CaYO2(O2) in Cm, No. 8
functional: r²SCAN
ΔE_f: -2.59 eV atom⁻¹

TmFe5B2 in Immm, No. 71
functional: r²SCAN
ΔE_f: -0.25 eV atom⁻¹

α-quartz beryllium fluoride
functional: r²SCAN
ΔE_f: -3.50 eV atom⁻¹
experiment: formation enthalpy -1026.8 kJ/mol (quartz type, 298 K)

Li5Ni3N3 in P-62m
functional: r²SCAN
ΔE_f: -0.41 eV atom⁻¹

Ca(OH)I in P6_3mc, No. 186
functional: HSE06+D3
ΔE_f: -1.97 eV atom⁻¹

γ-gallium
functional: r²SCAN
ΔE_f: 0.08 eV atom⁻¹

Ir3Si in I4/mcm
functional: r²SCAN
ΔE_f: -0.40 eV atom⁻¹
experiment: formation enthalpy -36.7 kcal/mol (298 K)

Mg6Ir in Cmcm, No. 63
functional: r²SCAN
ΔE_f: -0.20 eV atom⁻¹